First-principles data

- lead, (001) surface slab, approximately 7 Å thick: BLYP near-Fermi-level density of states (DOS, window half-width ≈ 0.2 eV) 0.765 states/eV per atom
- Pt2PBr [R3m]: DFT (PBE) near-Fermi-level density of states (DOS, window half-width ≈ 0.2 eV) 0.224 states/eV per atom, average Fermi velocity 3.644 10⁵ m/s